{"formula": "Sc6ZnGeN8", "sg": "#111", "xc": "r2SCAN", "remark": "doubtful", "hole mass (harmonic mean over directions) [m_e]": 4.518}
{"formula": "ZnSc2O", "sg": "#160", "xc": "PBEsol", "density [g/cm³]": 4.730, "mean distance to the nearest neighbour [Å]": 2.367, "lattice constant a [Å]": 3.155, "lattice constant c [Å]": 20.92, "mean distance from the Zn site to its 12 nearest neighbours [Å]": 3.027}
{"formula": "CdHg2ZnTe3S", "sg": "Cm", "xc": "PBEsol", "shear modulus (Hill average) [GPa]": 16.43, "Young's modulus (Hill average) [GPa]": 44.16, "highest zone-centre vibration of the computed cell [cm⁻¹]": 255.8, "energy of mixing from CdHg2ZnTe4 and CdHg2ZnS4 in the Cm structure [meV/atom]": 25.14, "Poisson's ratio (Hill average)": 0.344, "longitudinal speed of sound in a polycrystal [km/s]": 3.181}
{"formula": "cristobalite-type aluminum phosphate", "sg": "#82", "case": "(001)-plane biaxial strain: -2%", "observed": "unstrained AlPO4 (phase not stated): optical gap 8.1 eV", "xc": "HSE06", "calculated band gap [eV]": 7.64}
{"formula": "TiNbZr4Zn6", "sg": "#139", "xc": "OFR2", "remark": "doubtful: it includes the strain energy of another functional's geometry", "energy of mixing from TiZr2Zn3 and NbZr2Zn3 in the P4/mmm structure [meV/atom]": 9.720}
{"formula": "InAl6P7", "sg": "#44", "xc": "PBEsol", "formation energy [eV/atom]": -0.52}
{"formula": "gamma-TiAl", "sg": "P4/mmm", "observed": "TiAl (tetragonal P4/mmm): a = 2.826, c = 4.074 Å (phase in multiphase Dy-doped Ti-Al alloy, XRD Rietveld refinement); TiAl (γ, P4/mmm): density 3.7 g/cm³", "xc": "r2SCAN", "lattice constant a [Å]": 2.814, "lattice constant c [Å]": 4.054, "density [g/cm³]": 3.870, "mean distance to the nearest neighbour [Å]": 2.814}
{"formula": "ordered GaP0.5As0.5", "sg": "#156", "case": "+2.25% shear, axes [11-20] and [1-100]", "xc": "HSE06", "lowest optical phonon at the zone centre (negative if imaginary) [cm⁻¹]": 43.08}